1. bare silicon (001) wafer surface, 2×1 reconstructed, reaction P (second layer) + Si (top layer) → P (top layer) + Si (second layer) (direct exchange between the top two layers; the two bonded atoms swap places directly, with no adatom or vacancy to help), A = 2.36 nm² per surface cell: RPBE//r2SCAN+rVV10 (remark: not checked against measurements; a bare dimer is flat rather than buckled in some state; a structure isn't fully relaxed) Δ_rE -0.39 eV
2. Si(111) whose top-layer Si atoms each carry one Br, etch step (*Si)2SiBr2 → the surface without it + SiBr2(g) (SiBr2 leaving; once the site has reacted with 1 HBr), surface area of 1.15 nm² per cell: r2SCAN+rVV10 (remark: this method missed its lab check on desorption; includes the strain of a crowded layer; other bonds change too) reaction energy including product desorption 0.84 eV, desorption energy (E_des) of the gas-phase product 0.47 eV
3. NiAl(110) bearing 1.1 F per nm² on the terrace, etch step *Ni + *F → NiF(g) (the Ni is an adatom, and takes F from the terrace), surface area of 0.92 nm² per cell: r2SCAN+rVV10 (remark: not checked against measurements; another form of the site takes a further ligand with no barrier) ΔE_rxn before desorption of the products -0.06 eV, energy change to the adsorbed product in its lowest-energy binding mode found -0.23 eV
4. dissociation of adsorbed Al(N(CH3)2)Cl2 into adsorbed Al(N(CH3)2)Cl and Cl on Al/Sc-terminated Al3Sc(111): rev-vdW-DF2 (remark: this method puts whole depositions too far uphill) ΔE_r (each adsorbed species calculated separately) -0.05 eV
5. WOF3(a) → WOF2(a) + F(a) on the Si-terminated (112) face of the tetragonal polymorph of WSi2: RPBE//rev-vdW-DF2 (remark: this method puts whole depositions too far uphill) ΔE_r (each adsorbed species calculated separately) -0.44 eV
6. bare Cu(111) surface, reaction toluidine → C7H8N* + H* (by N-H scission; toluidine = p-toluidine), A = 0.88 nm² per cell: optB88-vdW//r2SCAN+rVV10 (remark: not checked against measurements) reaction energy from the separated reactants to the adsorbed products, with the surface annealed -0.42 eV
7. Al(CH3)Br2* → Al(CH3)Br* + Br* on the Al-terminated Al3Ti(110) surface: rev-vdW-DF2 (remark: this method puts whole depositions too far uphill) ΔE_r (each adsorbed species calculated separately) 0.13 eV
8. CHNH2* → NH2* + CH* step on the Ni-terminated (100) facet of δ-Ni2Si, indexed with b < a < c: r2SCAN+rVV10//rev-vdW-DF2 (remark: not checked against measurements) ΔE_r (each adsorbed species calculated separately) -0.43 eV
9. surface reaction Al(CH3)2* + CoCl2* ⟶ Al(CH3)2Cl* + CoCl* on the Al/Co-terminated CoAl(110) slab: optB88-vdW//rev-vdW-DF2 (remark: this method puts whole depositions too far uphill; the program warned about an electronic state) ΔE_r (each adsorbed species calculated separately) -0.40 eV
10. Ru(C2H4)Cl(CO)3* dissociation into RuCl(CO)3* and C2H4* on Ru(0001): r2SCAN+rVV10//rev-vdW-DF2 (remark: this method puts whole depositions too far uphill; a ligand is bound by another atom than usual) ΔE_r (each adsorbed species calculated separately) -0.62 eV
11. the reaction SiH3Cl* → SiH3* + Cl* on Si-terminated tetragonal MoSi2(112) precovered with 16.9 Si per nm², 1.24 nm² cell: RPBE//rev-vdW-DF2 (remark: not checked against measurements; the surface itself rearranges; the layer rearranges into a lower form than its reference; the layer has a lower arrangement that the search missed) ΔE_r (each adsorbed species calculated separately) -1.53 eV
12. COH(ads) → OH(ads) + C(ads) on Al-terminated RuAl(100): optB88-vdW//rev-vdW-DF2 (remark: not checked against measurements) ΔE_r (each adsorbed species calculated separately) -1.53 eV
13. amorphous HfO2 film surface with an areal OH density of 6.7/nm², reaction O-[C4H12NSi]* + HfCp2Cl2 → O-Hf(C5H5)2Cl* + [C4H12NSi]Cl (HfCp2Cl2 = dichlorobis(cyclopentadienyl)hafnium) at a full inhibitor layer of bis(dimethylamino)dimethylsilane (bound by SiMe2(NMe2)2 + H* → SiC4H12N* + C2H7N; 1.7 per nm²), less one molecule per cell,, A = 1.19 nm² per cell: rev-vdW-DF2//r2SCAN+rVV10 (remark: not checked against measurements; one patch of a glass that a learned potential made) ΔE, separated reactants → adsorbed products 1.00 eV, ΔE, separated reactants → separated products 0.71 eV
14. SiI3CH2CHCH2* → CH2CHCH2* + SiI3* over the Si-terminated (011) facet of IrSi (b < a < c): RPBE//rev-vdW-DF2 (remark: not checked against measurements) ΔE_r (each adsorbed species calculated separately) -1.32 eV
15. fluorinated monoclinic ZrO2(-111) surface at a F coverage of 18.0 nm⁻², ligand transfer F* + TiCl4 → Cl* + TiFCl3, which hands Cl to a top Zr atom (originally bonded to 5 F and 3 O), surface area of 1.33 nm² per cell: ωB97M-V//r2SCAN+rVV10 (remark: not checked against measurements; other bonds change too; the product has a lower form; the starting site has a lower form; the surface is metastable, as it has a lower form) E_rxn, isolated reactants to isolated products 0.94 eV, desorption energy (E_des) of the gas-phase product 1.51 eV
16. the reaction CH2NC* → CHNC* + H* on Ni(111): RPBE//rev-vdW-DF2 (remark: not checked against measurements) ΔE_r (each adsorbed species calculated separately) 0.62 eV
17. reaction MoCl4* + SiH3* → MoCl3* + SiH3Cl* on the Si-terminated Mo3Si(110) surface: rev-vdW-DF2 (remark: this method puts whole depositions too far uphill) ΔE_r (each adsorbed species calculated separately) -0.54 eV
18. reaction Rh(CH3C(O)CHC(CH2)O)(acac)2* → Rh(acac)2* + CH3C(O)CHC(CH2)O* on Rh(111) precovered with 15.9 Si per nm², 1.57 nm² cell, acac: acetylacetonate: optB88-vdW//rev-vdW-DF2 (remark: this method puts whole depositions too far uphill) ΔE_r (each adsorbed species calculated separately) -1.87 eV
19. Al(CH3)2F* dissociation into Al(CH3)F* and CH3* on Mo(111): optB88-vdW//rev-vdW-DF2 (remark: this method puts whole depositions too far uphill) ΔE_r (each adsorbed species calculated separately) 0.15 eV
20. 2×1-reconstructed Si(001), otherwise H-terminated, reaction GaCl3(g) → GaCl2* + Cl* (dissociative adsorption) at the two atoms of one dimer (bare Ge and bare Ge), A = 2.36 nm² per surface cell: ωB97M-V//r2SCAN+rVV10 (remark: not checked against measurements) E(product, best site found) − E(separated reactants) -2.29 eV
21. clean (001) surface of C54-TiSi2, reaction MoCp2H2 → C10H11Mo* + H* (by C-H scission, with further changes of bonds; MoCp2H2 = bis(cyclopentadienyl)dihydridomolybdenum), A = 1.57 nm² per cell: RPBE//r2SCAN+rVV10 (remark: not checked against measurements; other bonds change too; the slab has a lower form) ΔE, separated reactants → adsorbed products -0.25 eV
22. the reaction Ir(CH2CHCH2)3* → Ir(CH2CHCH2)2* + CH2CHCH2* on Al/Ir-terminated IrAl(110): rev-vdW-DF2 (remark: this method puts whole depositions too far uphill; a bond is so stretched that an adsorbate may be little more than its pieces) ΔE_r (each adsorbed species calculated separately) -2.77 eV
23. amorphous SiO2 with 4.1 OH per nm², reaction O-H* + O-MoCl4* → (O)2MoCl3* + HCl (later ligand exchange; following O-H* + MoCl5 → O-MoCl4* + HCl; the grafted Mo is bonded to one O and one OH of the surface), 1.45 nm² cell: HSE06-D3(BJ)//r2SCAN+rVV10 with a CCSD(T) cluster correction (remark: not checked against measurements; one patch of a glass that a learned potential made) ΔE_rxn (separated products) 0.84 eV, energy of reaction to the adsorbed products (desorption not included) 0.63 eV, E_des of the gaseous product 0.21 eV
24. the reaction SiCl3F* → SiCl3* + F* on Si-terminated NbSi2(10-12): r2SCAN+rVV10//rev-vdW-DF2 (remark: not checked against measurements) ΔE_r (each adsorbed species calculated separately) -0.44 eV